Relaxed structures from a DFT study of Al on Zn's site at the threading edge (a-type) dislocation in ZnO (P63mc)

They can include metastable forms and reference structures, such as a clean host or a free molecule. Learned potentials proposed many of the starting structures, and made any amorphous part.

The defect in the dipole's cell (AlO340Zn339, charge +1), relaxed in r2SCAN:
680
Lattice="27.3351 0 0 1.646 28.0585 -0.0001 0 0 10.4225" pbc="T T T"
Zn 19.615 0.191 0.006
Zn 22.982 0.215 0.01
Zn 26.436 0.36 0.004
Zn 22.857 16.866 0.013
Zn 1.479 17.522 0.003
Zn 4.545 17.692 -0.001
Zn 24.125 20.051 0.037
Zn 18.611 20.229 0.008
Zn 27.119 20.304 0.032
Zn 2.886 20.458 0.013
Zn 6.062 20.544 0.001
Zn 17.67 22.995 0.007
Zn 28.316 23.102 0.026
Zn 4.308 23.239 0.008
Zn 22.935 25.491 0.034
Zn 19.555 25.552 0.009
Zn 26.425 25.717 0.024
Zn 2.522 25.849 0.012
Zn 16.11 25.773 -0.001
Zn 5.936 25.98 0
Zn 21.091 22.717 0.056
Zn 25.204 23.084 0.201
O 21.401 19.8 1.623
O 15.025 8.663 1.948
O 3.372 8.848 1.945
O 11.99 8.874 1.94
O 6.212 9.24 1.928
O 9.155 9.255 1.924
O 19.784 11.32 1.942
O 22.884 11.293 1.944
O 25.962 11.419 1.948
O 16.725 11.488 1.941
O 1.638 11.668 1.947
O 13.716 11.71 1.941
O 4.587 11.973 1.937
O 10.77 11.994 1.933
O 7.676 12.119 1.939
O 21.335 14.131 1.929
O 24.388 14.211 1.939
O 18.306 14.304 1.929
O 15.313 14.552 1.943
O 12.32 14.782 1.942
O 9.241 14.922 1.947
O 22.848 16.97 1.945
O 19.858 17.081 1.904
O 16.901 17.393 1.946
O 13.888 17.589 1.95
O 19.618 0.166 1.996
O 22.992 0.176 2
O 16.238 0.262 1.989
O 26.421 0.307 1.994
O 2.542 0.494 1.988
O 12.803 0.467 1.984
O 9.377 0.645 1.986
O 5.979 0.654 1.988
O 17.945 2.926 1.978
O 21.307 2.883 1.981
O 24.683 2.924 1.979
O 0.772 3.058 1.979
O 14.558 3.051 1.976
O 4.229 3.264 1.982
O 11.122 3.267 1.98
O 7.68 3.458 1.995
O 19.653 5.642 1.965
O 22.979 5.633 1.966
O 16.323 5.725 1.964
O 26.326 5.702 1.966
O 2.386 5.862 1.966
O 12.954 5.884 1.964
O 5.847 6.161 1.979
O 9.504 6.179 1.978
O 21.326 8.441 1.952
O 18.151 8.508 1.951
O 24.511 8.476 1.953
O 27.658 8.616 1.952
O 27.373 14.495 1.951
O 3.029 14.75 1.95
O 6.105 14.913 1.95
O 25.779 17.322 1.951
O 1.451 17.548 1.966
O 4.527 17.705 1.962
O 10.806 17.722 1.953
O 7.667 17.763 1.957
O 18.608 20.232 1.963
O 24.088 20.186 1.958
O 27.073 20.331 1.989
O 15.578 20.379 1.951
O 2.859 20.466 1.977
O 6.05 20.542 1.968
O 12.449 20.493 1.958
O 9.26 20.552 1.963
O 17.719 22.97 1.997
O 28.226 23.072 2.007
O 4.282 23.219 1.988
O 14.319 23.156 1.978
O 7.633 23.282 1.978
O 10.97 23.261 1.974
O 19.574 25.522 2.005
O 22.951 25.474 2.026
O 26.38 25.617 2.011
O 16.123 25.744 1.989
O 2.502 25.808 1.998
O 12.704 25.924 1.982
O 5.928 25.957 1.987
O 9.318 25.996 1.983
O 21.246 22.691 2.062
O 24.803 22.879 2.055
Zn 22.799 18.806 2.531
Zn 19.93 18.919 2.52
Zn 19.613 2.055 2.602
Zn 23.003 2.07 2.603
Zn 16.222 2.154 2.596
Zn 26.427 2.199 2.602
Zn 2.547 2.383 2.599
Zn 12.792 2.358 2.594
Zn 9.362 2.542 2.596
Zn 5.995 2.551 2.598
Zn 17.967 4.804 2.591
Zn 21.312 4.762 2.594
Zn 24.667 4.804 2.593
Zn 0.722 4.935 2.592
Zn 14.604 4.93 2.588
Zn 4.17 5.14 2.594
Zn 11.177 5.144 2.591
Zn 7.68 5.366 2.596
Zn 19.718 7.508 2.59
Zn 22.928 7.5 2.591
Zn 16.538 7.583 2.588
Zn 26.127 7.562 2.592
Zn 1.931 7.687 2.59
Zn 13.428 7.708 2.585
Zn 4.953 7.878 2.588
Zn 10.416 7.894 2.584
Zn 21.325 10.296 2.587
Zn 24.464 10.329 2.59
Zn 18.198 10.362 2.585
Zn 15.139 10.517 2.582
Zn 27.557 10.468 2.589
Zn 3.232 10.698 2.581
Zn 12.132 10.725 2.575
Zn 6.173 11.068 2.595
Zn 9.19 11.082 2.592
Zn 22.886 13.134 2.582
Zn 19.762 13.162 2.577
Zn 16.72 13.337 2.576
Zn 25.979 13.262 2.587
Zn 1.635 13.52 2.585
Zn 13.726 13.564 2.577
Zn 4.623 13.811 2.593
Zn 10.735 13.833 2.587
Zn 7.677 13.953 2.597
Zn 21.305 15.953 2.577
Zn 24.437 16.037 2.59
Zn 18.272 16.14 2.571
Zn 27.378 16.343 2.594
Zn 15.311 16.405 2.582
Zn 3.05 16.595 2.601
Zn 12.299 16.629 2.588
Zn 6.118 16.759 2.6
Zn 9.225 16.768 2.596
Zn 17.023 19.242 2.594
Zn 25.654 19.157 2.621
Zn 1.355 19.395 2.614
Zn 13.974 19.444 2.587
Zn 4.482 19.559 2.603
Zn 7.66 19.619 2.597
Zn 10.838 19.577 2.591
Zn 23.062 21.836 2.571
Zn 19.38 21.97 2.588
Zn 15.966 22.212 2.58
Zn 2.633 22.317 2.612
Zn 5.977 22.405 2.6
Zn 9.298 22.416 2.594
Zn 12.617 22.351 2.588
Zn 21.244 24.612 2.623
Zn 17.788 24.847 2.604
Zn 28.163 24.95 2.625
Zn 14.367 25.031 2.596
Zn 4.256 25.095 2.609
Zn 10.994 25.134 2.598
Zn 7.634 25.155 2.602
Zn 19.55 27.425 2.608
Zn 22.947 27.383 2.617
Zn 26.385 27.517 2.622
Zn 16.115 27.633 2.6
Zn 2.507 27.696 2.61
Zn 5.944 27.843 2.602
Zn 12.695 27.811 2.597
Zn 9.323 27.878 2.601
Zn 26.592 22.121 2.674
Zn 24.694 24.772 2.677
Zn 7.689 8.389 2.768
O 13.435 7.706 4.548
O 4.941 7.876 4.543
O 10.433 7.888 4.54
O 18.195 10.359 4.549
O 15.133 10.508 4.548
O 3.24 10.696 4.547
O 12.125 10.722 4.543
O 6.196 11.014 4.543
O 9.17 11.03 4.539
O 22.889 13.133 4.543
O 19.759 13.159 4.539
O 16.709 13.326 4.543
O 25.989 13.257 4.549
O 13.713 13.555 4.547
O 10.718 13.811 4.547
O 21.308 15.953 4.531
O 24.44 16.032 4.545
O 18.264 16.13 4.535
O 22.82 18.783 4.469
O 19.906 18.9 4.474
O 19.616 2.065 4.59
O 23.003 2.08 4.591
O 16.224 2.168 4.586
O 26.422 2.212 4.589
O 2.543 2.4 4.588
O 12.792 2.372 4.585
O 9.364 2.542 4.591
O 5.989 2.551 4.592
O 17.971 4.814 4.573
O 21.313 4.773 4.575
O 24.664 4.818 4.574
O 14.607 4.942 4.572
O 0.718 4.951 4.574
O 4.171 5.155 4.581
O 11.173 5.158 4.58
O 7.676 5.325 4.598
O 19.721 7.513 4.558
O 22.927 7.506 4.559
O 16.544 7.584 4.554
O 26.123 7.567 4.557
O 1.926 7.689 4.551
O 7.692 8.062 4.6
O 21.325 10.297 4.551
O 24.467 10.33 4.553
O 27.562 10.463 4.553
O 1.648 13.512 4.553
O 4.64 13.79 4.552
O 7.677 13.929 4.551
O 27.384 16.336 4.562
O 15.306 16.394 4.552
O 3.054 16.586 4.566
O 12.29 16.616 4.555
O 6.119 16.747 4.562
O 9.219 16.756 4.558
O 17.029 19.233 4.564
O 25.649 19.152 4.581
O 1.341 19.392 4.585
O 13.974 19.434 4.562
O 4.474 19.554 4.576
O 7.655 19.615 4.57
O 10.835 19.57 4.565
O 23.061 21.816 4.622
O 19.395 21.964 4.605
O 15.968 22.212 4.583
O 2.613 22.322 4.604
O 5.968 22.411 4.586
O 9.294 22.42 4.579
O 12.618 22.353 4.578
O 21.246 24.611 4.63
O 17.795 24.851 4.602
O 14.371 25.041 4.588
O 28.149 24.957 4.616
O 4.245 25.107 4.598
O 10.994 25.144 4.585
O 7.63 25.166 4.588
O 19.552 27.434 4.604
O 22.95 27.382 4.613
O 26.378 27.516 4.612
O 16.118 27.646 4.592
O 2.5 27.711 4.599
O 12.697 27.821 4.588
O 5.938 27.855 4.593
O 9.321 27.888 4.59
O 26.54 22.143 4.658
O 24.69 24.73 4.662
Zn 5.892 6.197 5.146
Zn 9.456 6.218 5.143
Zn 19.613 0.193 5.219
Zn 22.988 0.206 5.22
Zn 16.231 0.289 5.207
Zn 26.423 0.338 5.214
Zn 2.546 0.522 5.208
Zn 12.798 0.491 5.201
Zn 5.98 0.667 5.204
Zn 9.377 0.657 5.201
Zn 17.941 2.947 5.2
Zn 21.305 2.906 5.204
Zn 24.684 2.949 5.202
Zn 0.775 3.083 5.197
Zn 14.553 3.073 5.193
Zn 4.235 3.289 5.193
Zn 11.116 3.29 5.189
Zn 7.68 3.443 5.194
Zn 22.98 5.643 5.19
Zn 16.315 5.731 5.181
Zn 19.65 5.651 5.189
Zn 26.332 5.711 5.183
Zn 2.405 5.871 5.168
Zn 12.934 5.89 5.164
Zn 21.325 8.438 5.19
Zn 18.15 8.501 5.187
Zn 24.511 8.471 5.191
Zn 15.027 8.65 5.185
Zn 27.657 8.605 5.189
Zn 3.364 8.841 5.186
Zn 12.003 8.867 5.182
Zn 6.231 9.193 5.199
Zn 9.144 9.209 5.194
Zn 19.778 11.307 5.188
Zn 22.886 11.28 5.192
Zn 25.971 11.403 5.193
Zn 16.715 11.472 5.186
Zn 1.647 11.653 5.189
Zn 13.71 11.696 5.183
Zn 4.605 11.948 5.189
Zn 10.757 11.97 5.185
Zn 7.678 12.1 5.197
Zn 21.331 14.11 5.186
Zn 24.399 14.185 5.194
Zn 18.29 14.28 5.183
Zn 15.296 14.533 5.182
Zn 27.392 14.473 5.191
Zn 3.048 14.731 5.197
Zn 12.304 14.764 5.189
Zn 6.114 14.901 5.2
Zn 9.237 14.91 5.197
Zn 22.852 16.951 5.152
Zn 19.838 17.062 5.172
Zn 25.797 17.291 5.204
Zn 16.882 17.374 5.186
Zn 1.467 17.531 5.212
Zn 13.873 17.577 5.196
Zn 4.538 17.697 5.21
Zn 10.799 17.715 5.201
Zn 7.668 17.758 5.205
Zn 24.076 20.118 5.215
Zn 18.602 20.212 5.178
Zn 27.084 20.317 5.241
Zn 15.564 20.378 5.207
Zn 2.866 20.464 5.221
Zn 6.052 20.545 5.212
Zn 12.443 20.494 5.203
Zn 9.259 20.555 5.206
Zn 21.217 22.715 5.216
Zn 17.709 22.982 5.211
Zn 28.229 23.093 5.248
Zn 4.282 23.235 5.218
Zn 14.316 23.169 5.203
Zn 7.633 23.295 5.209
Zn 10.97 23.273 5.204
Zn 19.561 25.549 5.227
Zn 2.506 25.836 5.224
Zn 16.117 25.766 5.21
Zn 12.703 25.941 5.205
Zn 5.93 25.976 5.211
Zn 9.318 26.012 5.206
Zn 21.39 19.707 5.331
Zn 24.735 22.863 5.305
Zn 22.932 25.505 5.251
Zn 26.384 25.642 5.251
O 6.213 9.239 7.139
O 9.155 9.255 7.135
O 4.588 11.972 7.148
O 10.77 11.994 7.143
O 21.333 14.124 7.14
O 18.311 14.311 7.147
O 22.847 16.944 7.105
O 19.873 17.115 7.133
O 18.61 20.225 7.144
O 19.618 0.167 7.209
O 22.987 0.179 7.211
O 16.236 0.266 7.2
O 26.417 0.304 7.204
O 2.54 0.492 7.199
O 12.802 0.468 7.194
O 9.376 0.646 7.197
O 5.978 0.653 7.199
O 17.945 2.926 7.189
O 21.306 2.885 7.191
O 24.683 2.924 7.191
O 0.771 3.056 7.19
O 14.557 3.052 7.187
O 4.228 3.263 7.193
O 11.121 3.268 7.191
O 7.679 3.458 7.206
O 19.652 5.642 7.176
O 22.979 5.632 7.177
O 16.322 5.725 7.175
O 26.326 5.701 7.177
O 2.386 5.86 7.177
O 12.954 5.885 7.175
O 5.846 6.16 7.19
O 9.504 6.179 7.19
O 21.326 8.439 7.163
O 18.15 8.508 7.161
O 24.511 8.474 7.164
O 27.658 8.614 7.163
O 15.025 8.664 7.16
O 3.373 8.846 7.156
O 11.991 8.875 7.151
O 19.783 11.318 7.152
O 22.883 11.288 7.155
O 25.964 11.413 7.158
O 16.726 11.491 7.155
O 1.64 11.664 7.158
O 13.717 11.71 7.152
O 7.677 12.119 7.15
O 24.388 14.195 7.15
O 27.377 14.485 7.161
O 15.315 14.552 7.152
O 3.031 14.749 7.161
O 12.321 14.781 7.153
O 6.107 14.913 7.161
O 9.242 14.922 7.158
O 25.789 17.293 7.171
O 16.904 17.392 7.154
O 1.455 17.547 7.177
O 13.889 17.589 7.161
O 4.531 17.705 7.172
O 10.807 17.722 7.164
O 7.669 17.763 7.168
O 21.462 19.956 7.18
O 24.109 20.104 7.175
O 27.091 20.329 7.199
O 15.572 20.381 7.171
O 2.868 20.464 7.185
O 6.053 20.543 7.178
O 12.446 20.493 7.17
O 9.26 20.552 7.174
O 21.173 22.726 7.213
O 17.701 22.973 7.195
O 28.211 23.066 7.227
O 4.278 23.218 7.197
O 14.312 23.158 7.185
O 7.631 23.282 7.188
O 10.968 23.261 7.184
O 19.565 25.531 7.223
O 22.938 25.478 7.246
O 26.366 25.604 7.24
O 16.119 25.746 7.199
O 2.497 25.804 7.211
O 12.702 25.925 7.193
O 5.926 25.956 7.199
O 9.316 25.996 7.194
O 24.697 22.806 7.291
Zn 22.806 21.605 7.741
Zn 19.614 2.057 7.812
Zn 23.002 2.071 7.814
Zn 16.221 2.156 7.808
Zn 26.425 2.195 7.81
Zn 2.546 2.382 7.809
Zn 12.791 2.358 7.805
Zn 9.361 2.543 7.807
Zn 5.995 2.55 7.809
Zn 17.967 4.804 7.803
Zn 21.312 4.763 7.805
Zn 24.667 4.804 7.805
Zn 0.722 4.934 7.802
Zn 14.603 4.931 7.799
Zn 4.17 5.139 7.805
Zn 11.176 5.144 7.803
Zn 7.679 5.366 7.808
Zn 19.717 7.508 7.802
Zn 22.928 7.499 7.803
Zn 16.538 7.583 7.8
Zn 26.128 7.561 7.803
Zn 1.932 7.686 7.801
Zn 13.428 7.709 7.797
Zn 4.953 7.877 7.799
Zn 10.417 7.894 7.795
Zn 21.323 10.293 7.798
Zn 24.464 10.327 7.801
Zn 18.197 10.361 7.797
Zn 15.139 10.518 7.794
Zn 27.558 10.465 7.8
Zn 3.234 10.695 7.792
Zn 12.132 10.725 7.786
Zn 6.174 11.068 7.806
Zn 9.191 11.082 7.803
Zn 22.884 13.127 7.795
Zn 19.761 13.157 7.79
Zn 16.722 13.34 7.789
Zn 25.984 13.255 7.797
Zn 1.64 13.515 7.795
Zn 13.727 13.564 7.787
Zn 4.626 13.81 7.804
Zn 10.736 13.833 7.798
Zn 7.679 13.953 7.808
Zn 21.31 15.946 7.775
Zn 24.434 16.019 7.787
Zn 18.279 16.149 7.778
Zn 27.393 16.33 7.805
Zn 15.315 16.405 7.79
Zn 3.054 16.594 7.809
Zn 12.3 16.628 7.798
Zn 6.121 16.758 7.81
Zn 9.226 16.768 7.807
Zn 22.875 18.72 7.771
Zn 19.905 18.934 7.768
Zn 25.691 19.137 7.804
Zn 17.022 19.246 7.791
Zn 1.366 19.397 7.822
Zn 13.968 19.442 7.8
Zn 4.487 19.558 7.813
Zn 7.661 19.619 7.808
Zn 10.837 19.577 7.804
Zn 19.361 21.978 7.776
Zn 26.514 22.131 7.781
Zn 15.957 22.218 7.791
Zn 2.621 22.315 7.806
Zn 5.974 22.406 7.808
Zn 9.296 22.416 7.804
Zn 12.614 22.352 7.798
Zn 21.236 24.611 7.831
Zn 24.676 24.694 7.83
Zn 17.782 24.846 7.814
Zn 28.154 24.942 7.831
Zn 14.364 25.032 7.807
Zn 4.253 25.093 7.817
Zn 10.992 25.134 7.808
Zn 7.633 25.155 7.812
Zn 19.548 27.431 7.818
Zn 22.949 27.38 7.831
Zn 26.377 27.508 7.816
Zn 16.114 27.634 7.81
Zn 2.504 27.694 7.816
Zn 5.943 27.842 7.812
Zn 12.694 27.811 7.808
Zn 9.322 27.878 7.812
Zn 7.689 8.388 7.98
O 21.306 15.952 9.729
O 24.448 16.023 9.747
O 18.302 16.171 9.742
O 20.054 19.013 9.736
O 19.617 2.064 9.802
O 22.999 2.086 9.803
O 16.224 2.169 9.798
O 26.426 2.228 9.798
O 2.545 2.404 9.799
O 12.792 2.374 9.796
O 9.365 2.543 9.802
O 5.99 2.552 9.803
O 17.971 4.815 9.784
O 21.312 4.776 9.786
O 24.663 4.821 9.786
O 14.608 4.943 9.783
O 0.719 4.956 9.785
O 4.172 5.157 9.792
O 11.173 5.159 9.791
O 7.676 5.325 9.81
O 19.72 7.515 9.769
O 22.926 7.509 9.77
O 16.544 7.585 9.765
O 26.123 7.568 9.769
O 1.927 7.691 9.763
O 13.437 7.708 9.76
O 4.942 7.877 9.755
O 10.434 7.889 9.751
O 7.694 8.062 9.811
O 21.323 10.3 9.762
O 24.466 10.331 9.764
O 18.195 10.362 9.76
O 15.137 10.513 9.76
O 27.564 10.462 9.764
O 3.242 10.696 9.758
O 12.127 10.723 9.754
O 6.198 11.014 9.754
O 9.171 11.03 9.75
O 22.888 13.135 9.757
O 19.755 13.162 9.751
O 16.72 13.341 9.755
O 25.996 13.252 9.76
O 1.652 13.51 9.765
O 13.717 13.556 9.757
O 4.644 13.787 9.763
O 10.721 13.811 9.758
O 7.681 13.928 9.762
O 27.393 16.332 9.774
O 15.319 16.396 9.762
O 3.063 16.58 9.776
O 12.296 16.615 9.766
O 6.126 16.744 9.773
O 9.224 16.754 9.769
O 22.811 18.697 9.753
O 17.078 19.229 9.767
O 25.671 19.153 9.78
O 1.364 19.382 9.797
O 13.991 19.429 9.775
O 4.488 19.548 9.787
O 7.664 19.612 9.781
O 10.844 19.569 9.778
O 22.398 21.307 9.789
O 19.309 21.983 9.807
O 26.645 22.127 9.81
O 15.949 22.21 9.794
O 2.658 22.313 9.803
O 5.982 22.408 9.795
O 9.298 22.418 9.79
O 12.615 22.35 9.788
O 24.718 24.758 9.848
O 17.785 24.86 9.813
O 14.368 25.041 9.8
O 28.162 24.965 9.83
O 4.252 25.109 9.808
O 10.994 25.144 9.796
O 7.633 25.167 9.799
O 19.553 27.435 9.816
O 22.952 27.372 9.83
O 26.385 27.559 9.811
O 2.504 27.72 9.808
O 16.116 27.651 9.803
O 12.697 27.822 9.8
O 5.94 27.857 9.803
O 9.322 27.889 9.801
O 21.244 24.586 9.853
Al 21.536 19.794 10.311
Zn 16.231 0.29 10.418
Zn 2.55 0.528 10.419
Zn 12.797 0.494 10.413
Zn 5.982 0.669 10.415
Zn 9.377 0.658 10.413
Zn 17.942 2.947 10.411
Zn 21.302 2.91 10.416
Zn 24.682 2.953 10.412
Zn 0.78 3.091 10.409
Zn 14.553 3.073 10.404
Zn 4.237 3.292 10.405
Zn 11.116 3.291 10.401
Zn 7.681 3.444 10.406
Zn 22.978 5.646 10.402
Zn 16.315 5.732 10.392
Zn 19.649 5.653 10.401
Zn 26.332 5.712 10.394
Zn 2.407 5.873 10.379
Zn 12.935 5.891 10.375
Zn 5.893 6.198 10.357
Zn 9.456 6.219 10.354
Zn 21.324 8.44 10.402
Zn 18.149 8.504 10.399
Zn 24.51 8.471 10.402
Zn 27.658 8.604 10.401
Zn 15.029 8.654 10.395
Zn 3.365 8.841 10.397
Zn 12.004 8.867 10.393
Zn 6.232 9.193 10.41
Zn 9.145 9.209 10.405
Zn 19.776 11.31 10.401
Zn 22.885 11.28 10.404
Zn 25.973 11.399 10.406
Zn 16.719 11.482 10.395
Zn 1.648 11.651 10.4
Zn 13.711 11.697 10.395
Zn 4.607 11.946 10.4
Zn 10.758 11.97 10.396
Zn 7.68 12.099 10.408
Zn 21.325 14.109 10.399
Zn 24.407 14.175 10.405
Zn 18.3 14.31 10.388
Zn 15.297 14.534 10.396
Zn 27.397 14.468 10.405
Zn 3.053 14.727 10.409
Zn 12.306 14.763 10.401
Zn 6.117 14.899 10.412
Zn 9.239 14.909 10.409
Zn 19.876 17.107 10.382
Zn 25.806 17.278 10.411
Zn 16.89 17.373 10.404
Zn 13.88 17.572 10.408
Zn 10.804 17.713 10.412
Zn 7.673 17.756 10.416
Zn 15.588 20.366 10.409
Zn 12.455 20.49 10.414
Zn 9.267 20.554 10.417
Zn 14.307 23.169 10.418
Zn 7.641 23.296 10.42
Zn 10.971 23.273 10.416
Zn 12.701 25.943 10.416
Zn 9.32 26.013 10.417
